{"compound": "triclinic Ca3Fe2Mo2O12", "space_group": "P1", "method": "r²SCAN+U", "elastic tensor component C24 [GPa]": 1.8, "elastic tensor component C25 [GPa]": -0.4, "elastic tensor component C26 [GPa]": 8.3, "elastic tensor component C34 [GPa]": 1.5, "elastic tensor component C35 [GPa]": -3.4, "elastic tensor component C36 [GPa]": 5.8}
{"compound": "La13Al2", "space_group": "P-1", "method": "r2SCAN", "avg. Bader vol. (La) [Å3]": 34.3, "avg. Bader vol. (Al) [Å3]": 36.1}
{"compound": "orthorhombic BaAuBi2", "space_group": "Cmcm", "method": "r²SCAN+rVV10", "Ba 5d PDOS at EF (states/eV/Ba atom)": 0.26, "Au 5d PDOS at EF (states/eV/Au atom)": 0.12, "Bi 6s PDOS at EF (states/eV/Bi atom)": 0.035, "Bi 6p PDOS at EF (states/eV/Bi atom)": 0.48}
{"compound": "monoclinic Ca2NiGe2", "space_group": "C2/m", "method": "r2SCAN", "interband ε2 at 0.5 eV": 23, "interband ε2 at 0.75 eV": 16, "interband ε2 at 1 eV": 15, "interband ε2 at 1.25 eV": 15, "interband ε2 at 1.5 eV": 12, "interband ε2 at 2 eV": 16}
{"compound": "Y4GaPS2", "space_group": "P2/m", "method": "r2SCAN", "C_abs/V of a small sphere in water (400–700 nm) [μm²/μm³]": 20, "C_abs/V of a small sphere in water (700–1350 nm) [μm²/μm³]": 9.7}
{"compound": "Ag5Ga2Al4", "space_group": "C2/m", "method": "r2SCAN", "lightness in the CIE L*a*b* color space": 89, "CIELAB red-green coordinate a*": 1, "b* value": 2, "C*ab": 2}
{"compound": "orthorhombic TaNiP2", "space_group": "Pnma", "method": "r2SCAN", "absolute value of the nuclear quadrupole coupling constant of nickel [MHz]": 10.5, "max. NQR freq. (Ni) [MHz]": 5.41}
{"compound": "triclinic C20H22N4O6", "space_group": "P-1", "method": "r²SCAN+rVV10", "H–O nearest-neighbor distance [Å]": 1.01, "C–H nearest-neighbor distance [Å]": 1.08, "O–N nearest-neighbor distance [Å]": 1.23, "C–O nearest-neighbor distance [Å]": 1.33, "C–N nearest-neighbor distance [Å]": 1.34}
{"compound": "orthorhombic FeBr2F2", "space_group": "Cmmm", "method": "r²SCAN+U+rVV10", "⟨q_Bader⟩(Fe) [e]": 1.91, "⟨q_Bader⟩(Br) [e]": -0.22, "⟨q_Bader⟩(F) [e]": -0.73}
{"compound": "tetragonal LaNiAl5", "space_group": "P4/mmm", "method": "r2SCAN", "ħω_p [eV]": 4.99, "root-mean-square Fermi velocity [×10⁵ m/s]": 6.85, "interconnect figure of merit ρλ [×10⁻¹⁶ Ω m²]": 15.0, "minimum plasma energy ħω_p [eV]": 3.51, "maximum Drude plasma frequency [eV]": 5.58, "product of bulk resistivity and mean free path (ρ0λ) along the optimal axis [×10⁻¹⁶ Ω m²]": 12.6}
{"compound": "BaRh2GaAs", "space_group": "I4mm", "method": "r2SCAN", "C_abs/V of a small sphere in water (400–700 nm) [μm²/μm³]": 18, "C_abs/V of a small sphere in water (700–1350 nm) [μm²/μm³]": 5.5}
{"compound": "trigonal CuMn2O6", "space_group": "P-31m", "method": "r²SCAN+U+rVV10", "mean atomic volume [Å^3/atom]": 10.1}